First-principles data

Task: estimate the rev-vdW-DF2 result for Al/Ru-terminated RuAl(110) with adsorbed CH3CHCH (remark: this method missed its lab check; some starts fell apart, so it may be short-lived).
Answer: energy of formation from CH4(g) and H2(g) 1.90 eV

Q: What does HSE06 on r²SCAN+rVV10 geometries give for a bilayer of GaSe-type In2SSe (S-In-In-Se from the bottom) on InSe in AbbA CbbC stacking (sites lettered from the bottom, anions in capitals, strained to a common lattice) (remark: not checked against measurements)?
A: The calculated band-gap energy is 1.89 eV.